Calculated properties

Formula  Space group  System  Theory  Remark  Result
a free-standing (110) film of 6 cation layers cut from tetragonal (P42/nmc) HfO2  -  indexed on a 3.6 × 3.6 × 5.2 Å cell, at +3% biaxial strain, bare, held to its symmetry  one-shot HSE06 on r2SCAN+rVV10 orbitals and geometries  this method missed its lab check; keeps its phase only while its symmetry is held; the k-mesh can miss a band edge  E_vac − E_VBM(bulk) averaged over both surfaces 8.68 eV
reactant complex of the gas-phase oxidative addition Mo(CH2CHCH2)Cp(CO) + HCl → MoH(CH2CHCH2)CpCl(CO)  -  spin singlet  PW6B95-D3(BJ)//ωB97X-D3(BJ)  not checked against measurements  H − H(separated reactants) at 298 K -53.4 kJ mol⁻¹
clean NiSi(010) (Pnma setting, b the shortest axis)  -  reaction Ru(tmm)(CO)3 → Ru(tmm)(CO)2* + CO* (Ru(tmm)(CO)3 = tricarbonyl(trimethylenemethane)ruthenium) at a full inhibitor layer of aniline (bound by aniline → C6H6N* + H*; 2.7 per nm²), simulation cell cross-section 1.13 nm²  optB88-vdW//r2SCAN+rVV10  not checked against measurements; the slab has a lower form  reaction energy from the separated reactants to the adsorbed products 0.32 eV
the reaction 12 Al3Ti(s) + [Al(N(CH3)2)3]2(g) → 6 AlN(s) + 12 TiC(s) + 32 Al(s) + 18 H2(g)  -  -  optB88-vdW//rev-vdW-DF2  this method missed its lab check, putting depositions too far uphill  electronic contribution to the reaction energy -14.06 eV; Gibbs reaction energy at 200 °C, all gases at 1 bar each -27.90 eV; Gibbs reaction energy at 300 °C, all gases at 1 bar each -29.91 eV; Gibbs reaction energy at 400 °C, all gases at 1 bar each -31.94 eV
gaseous Cu(acac)  -  name: (acetylacetonato)copper  ωB97M-V//ωB97X-D3(BJ)  -  energy of the optimised cation relative to the vertically ionised molecule -0.40 eV
otherwise hydrogen-covered (0001) face of 4H-SiC with bilayer steps  -  reaction BH3(g) → BH2* + H* (dissociative adsorption; BH2 goes to the C atom and H to the Si atom) at an atom of a step's edge and a top atom bonded to it (bare C and bare Si), periodic surface cell, 2.62 nm²  HSE06-D3(BJ)//r2SCAN+rVV10  not checked against measurements  reaction energy relative to the separated reactants -3.33 eV
V_O defect in the interface region of a-Al2O3 on a-InGaZnO4  -  2.4 Å into the amorphous InGaZnO4 from interface 1, total charge +1, reaction: H in the O vacancy → the vacancy + H on a nearby anion  r2SCAN + transition-state theory with a kT/h prefactor  one path at one site in one model; the reactants have a lower arrangement; not checked against measurements  lg(kf/s⁻¹), ZPE-corrected, at 125 °C -1.3; lg(kf/s⁻¹), ZPE-corrected, at 400 °C 4.7
the gas-phase ion-pair formation e⁻ + GaCl(OEt) → Ga(OEt)⁺ + Cl⁻ + e⁻  -  -  CCSD(T)//ωB97X-D3(BJ)  not checked against measurements  thermochemical threshold Eth(0 K) 7.60 eV
MeOH adsorbed on amorphous Al2O3 with 7.2 OH per nm²  -  coverage 0.90 per nm², intact  r2SCAN+rVV10  one small patch, and a learned potential made the glass; the surface is metastable, as it has a lower form  deformation energy of the substrate 0.32 eV; deformation energy of the adsorbate 0.03 eV; interaction energy of the deformed adsorbate and surface -1.45 eV; non-local van der Waals contribution to the adsorption energy -0.17 eV; ΔZPE of adsorption 0.09 eV; maximum adsorbate vibrational wavenumber (harmonic approximation) 3738 cm⁻¹
BH3* + F* → BH2* + HF* on Mo(110) (10.7 F/nm² precoverage)  -  cell cross-section 1.12 nm^2  harmonic transition-state theory on r2SCAN+rVV10//rev-vdW-DF2  the same calculation in rev-vdW-DF2 missed its lab check on clean surfaces' barriers; the layer rearranges into a higher form than its reference, and a lower one may exist; an adsorbed state may be short-lived; the layer has a lower arrangement that the search missed  base-10 logarithm of the per-site reverse rate constant in s⁻¹ at 300 °C and unit coverages 6.7
α-quartz SiO2(0001) with 9.7 geminal silanols per nm²  -  etch step (*O)2SiF2 + SF4(g) → (*O)SiF3 + *OSF3 (SF4 breaking the Si-O back bond), 1.44 nm² cell  HSE06-D3(BJ)//r2SCAN+rVV10 with a ωB97M-V cluster correction  not checked against measurements  energy of adsorption before reaction (negative = favourable) -0.49 eV; reaction energy from separated reactants to product 1.61 eV
lone K atom on a substrate-free pristine GaSe single layer  -  at its landing site  r2SCAN+rVV10  -  net atomic charge of K from Bader analysis 0.87 e; shortest potassium–selenium distance 3.25 angstrom
nickel interstitial in hydrogenated SiCN glass, 39 at.% hydrogen  -  net charge +2, Fermi energy at midgap, cell average over ground-state sites  PBEsol on r2SCAN geometries  not checked against measurements; the glass is a bond-switching model; the glass settled further in some cells; this method may prefer other sites  solution energy relative to bulk Ni 4.07 eV; incorporation energy relative to an isolated Ni atom -1.39 eV
O_i defect in amorphous Ga-Zn oxide, cation ratio Ga:Zn = 2:1  -  O_a–O_b peroxo species when q = 0, r(O_a–Ga) = 1.86, 1.92 Å, r(O_b–Ga) = 2.04 Å, r(O_b–Zn) = 2.11 Å  HSE06  a learned potential made the glass; not checked against measurements, and a related check on crystals missed; a single hole may be bound too weakly; one site in one model; a lower form of another sort isn't counted  E_CBM - E(−/0) 1.49 eV; E_CBM - E(2−/−) 2.09 eV; E(−/0) - E_VBM 1.25 eV; E(2−/−) - E_VBM 0.65 eV
amorphous InGaZnO4 of low density (5.24 g/cm³)  -  O atom (bonded to 1 In and 2 Ga; 2.69 Å from the defect) at an O vacancy (charge 0; the missing O was bonded to 2 Ga and 1 Zn; nearest metals Ga at 1.6 Å, Ga at 1.7 Å, Zn at 2.6 Å, Ga at 3.3 Å and Zn at 3.5 Å)  r2SCAN  not checked against measurements; a learned potential made the glass; with the core hole its sign may differ  initial-state O 1s binding energy relative to the average for oxygen in the defect-free film 0.47 eV; initial-state O 1s core-level binding energy shift relative to the same atom in the defect-free structure -0.06 eV
In filling a single Ni vacancy 4.4 Å beneath the δ-Ni2Si(100) surface with Ni termination  -  shortest axis b, longest axis c  rev-vdW-DF2  this method missed its lab check on pure metals; the clean slab may be magnetic  formation energy of substitutional In on the Ni site relative to InH3(g) − 3/2 H2(g) and ferromagnetic Ni(s) 0.47 eV
aqueous Si–Si bond cleavage in SiH(SiH3)2-SiH3 (a cluster model of silicon) by H2O with the assistance of H3PO4  -  associative pathway, 3 additional explicit waters, etchant concentration 1 mol/L  LC-ωPBE-D3(BJ)/SMD//B3LYP-D4  this method missed its lab check  G_rel of the reactant complex (RC) at 25 °C, with the infinitely separated reactants set to zero 24.3 kJ mol⁻¹; free energy of the adduct intermediate relative to the isolated reactants at 25 °C 153.0 kJ mol⁻¹; ΔG‡ measured from the separated reactants at 25 °C (TS2: Si–Si scission and H transfer) 171.1 kJ mol⁻¹; product-complex free energy at 25 °C, referenced to the free reactants -15.7 kJ mol⁻¹
Mo_i in amorphous Si2N2O  -  in the 0 charge state, mean over the most stable site of each cell  r2SCAN  a learned potential made the glass; the guest binds to a flaw of the glass in some cells  total magnetisation 2.7 μB
chlorine-passivated silicon (001) 2×1 surface at +1.5% strain parallel to the surface  -  reaction SiCl2(g) + Cl* → SiCl3* (insertion in a surface bond) at a surface Si atom, periodic surface cell, 2.44 nm²  rev-vdW-DF2//r2SCAN+rVV10  not checked against measurements  ΔE_ads before reaction (negative if bound) -0.25 eV; reaction energy relative to the separated reactants -1.40 eV
the gas-phase dissociative ionization e⁻ + SnF2Cl2 → SnF2Cl⁺ + Cl + 2 e⁻  -  -  CCSD(T)//ωB97X-D3(BJ)  not checked against measurements  thermochemical threshold Eth(0 K) 13.11 eV
two-atom system of uncharged Sc and Cu in free space  -  lowest-energy electronic solution found  scalar-relativistic r2SCAN  -  energy gap between the two lowest electronic configurations found at 0.25 Å 0.24 eV; energy gap between the two lowest electronic configurations found at 0.3 Å 0.61 eV; energy gap between the two lowest electronic configurations found at 0.35 Å 0.31 eV; energy gap between the two lowest electronic configurations found at 0.45 Å 0.21 eV; energy gap between the two lowest electronic configurations found at 0.8 Å 0.72 eV; energy gap between the two lowest electronic configurations found at 0.9 Å 0.43 eV
gaseous IrO2Br2⁺  -  singlet, cation of: dibromodioxoiridium  ωB97X-D3(BJ)  -  zero-point energy 0.231 eV; minimum harmonic frequency ω_min 99 cm⁻¹; largest harmonic wavenumber 1090 cm⁻¹
moly disilicide  No. 139  unsupported (001) film with a thickness of 0.78 nm, made, 6 atomic layers thick, terminated on each side by Si 1.29 Å above the next Mo plane before relaxation, ordered top-side O adsorption at 9.7×10¹⁴ atoms/cm², [010] transport at 300 K  RPBE on rescaled r2SCAN geometries  not checked against measurements; partly reconstructed from the ideal cut; for the clean film: very sensitive to the Fermi level  ballistic conductance normalized to the clean-film value in the same crystallographic direction 0.840
aluminium nitride  No. 186  WZ, [10-10] compression, other σij = 0  r2SCAN  -  change in volume when compressed to 12% strain -5.8 %; change in volume when compressed to 14% strain -6.8 %; change in volume when compressed to 15% strain -7.2 %; change in volume when compressed to 16% strain -7.7 %